{"compound": "Al2GeO4F2", "space_group": "Pnma", "system": "(100) surface, ending in half a plane of O2F4 over 2 Al", "method": "r2SCAN", "surface energy [J/m²]": 1.80}
{"compound": "monoclinic Ca₆Al₂O", "space_group": "C2/m, #12", "system": "(201̄) face, terminated by 2 Ca over Al", "method": "r2SCAN", "surface energy [J/m²]": 0.76}